Computed values

crystal, symmetry, system, theory, result
rhombohedral AlZn3Cu4, R-3m, start: r²SCAN, G0W0@r2SCAN, "hot-electron lifetime at 2 eV (G0W0) 25.9 fs; electron inelastic mean free path λ at 2 eV in the G0W0 approximation 26.7 nm; τh at 2 eV (G₀W₀) 19.7 fs; hole λ_inel (2 eV, G₀W₀) 15.4 nm; electron inelastic mean free path λ at 5 eV in the G0W0 approximation 4.9 nm"
trigonal ZnCdHg, P3m1, -, G0W0@r2SCAN, "hot-electron lifetime at 2 eV (G0W0) 15.5 fs; electron inelastic mean free path λ at 2 eV in the G0W0 approximation 21.1 nm; electron inelastic mean free path λ at 5 eV in the G0W0 approximation 4.8 nm; τh at 2 eV (G₀W₀) 9.6 fs; hole λ_inel (2 eV, G₀W₀) 12.0 nm"
InTe2, P-3m1, start: r²SCAN, G0W0@r2SCAN, "hot-electron lifetime at 2 eV (G0W0) 6.7 fs; electron inelastic mean free path λ at 2 eV in the G0W0 approximation 4.3 nm; τh at 2 eV (G₀W₀) 3.2 fs; hole λ_inel (2 eV, G₀W₀) 2.8 nm; electron inelastic mean free path λ at 5 eV in the G0W0 approximation 2.6 nm"
tetragonal ScNaSe, P4/nmm, start: r²SCAN, G0W0@r2SCAN, "hot-electron lifetime at 2 eV (G0W0) 4.1 fs; electron inelastic mean free path λ at 2 eV in the G0W0 approximation 1.4 nm; τh at 2 eV (G₀W₀) 2.0 fs; hole λ_inel (2 eV, G₀W₀) 0.7 nm; electron inelastic mean free path λ at 5 eV in the G0W0 approximation 0.4 nm"